Calculations on a 2D sheet of Hf2TaSSe5 in Cm (1-layer) with HSE12s yield a D(E) averaged from about 0.2 eV below to about 0.2 eV above EF of 0.273 states/eV per atom.
Calculations on Li2SrAsH in Cmcm with SG4 yield a wavenumber of the lowest-lying optical phonon at the Brillouin zone centre (negative if imaginary) of 65.48 cm-1, an average high-frequency dielectric constant of 7.672 and a static refractive index n(0) averaged over directions of 2.770.
Calculations on a neutral Tc-site vacancy in CaTcF6 in Fm-3m (supercell of 32 atoms) with mBEEF (remark: doubtful: the average over energy may be far from the value at the Fermi level itself, and can even change the other way) yield a D(E) averaged from about 0.4 eV below to about 0.4 eV above EF of 1.299 states/eV per atom.
Calculations on the (001) surface plane of Ba2CoN2 in I4/mmm (slab thickness = 6.3 Å) with r²SCAN yield a total magnetic moment per atom of 0.59 μ_B/atom.
With HISS, we obtain for a neutral La-site vacancy in La2ScFeO6 in P-1 (supercell of 30 atoms) (remark: not the ground state; doubtful: the run may have ended in a false, metastable or unconverged electronic or spin state) a calculated largest gap near EF of 1.906 eV, a calculated occupied-unoccupied gap of 1.906 eV and a total spin moment ms of the cell of 10 Bohr magnetons.
With PET-OMat-S (machine-learned potential), we obtain for Na4Y2ScInSe8 in C2/m a speed of sound (shear waves, polycrystal) of 2.275 km/s and an elastic Debye temperature θD of 256.6 K.
Calculations on a (100) slab of Sc4Ga2O (thickness: approx. 8 Å, indexing: ordered cell) with r²SCAN yield a D(E) averaged from about 0.2 eV below to about 0.2 eV above EF of 0.696 states/eV per atom.
Calculations on the (11-20) surface plane of KPF6 in R-3 (slab thickness = 7.3 Å) with HSE06 yield a calculated electronic band gap of 9.62 eV.
With PET-OMat-S (machine-learned potential), we obtain for the (001) surface plane of KGaSe2 in C2/c (slab thickness = 5.4 Å) a surface formation energy of 0.25 J/m^2.
With HISS, we obtain for the (11-20) surface plane of MgLa2VO6 in R-3 (slab thickness = 11.1 Å) (remark: doubtful: the result may have an error that comes from the set-up or the analysis) a highest spin moment of any atom of 0.824 Bohr magnetons.
With LDA, we obtain for CaSn2Te3 in P-3m1 (remark: doubtful: it includes the strain energy of another functional's geometry) a formation energy from the elements of -0.69 eV/atom.
With r²SCAN, we obtain for Ru at the Sn position in kesterite Cu2ZnSnSe4 (1 in every 4 substituted) a lattice parameter along the a axis of 5.661 Å, a cell length c of 11.28 Å, an average nearest-neighbor distance at the 4-coordinate dopant site of 2.386 Å and a ΔV/V (per-atom volumes) of -2.266 %.